Calculated properties

| compound | case | functional | shortest bond from adsorbate B to surface Ru [Å] | shortest bond from adsorbate H to surface Ru [Å] | B-H bond length within the adsorbate [Å] |
|---|---|---|---|---|---|
| BH₃/Ru(0001) precovered with hfac at a density of 1.3 nm⁻² | 1.59 nm² cell, hfac: hexafluoroacetylacetonate | rev-vdW-DF2 | 2.15 | 1.85 | 1.31 |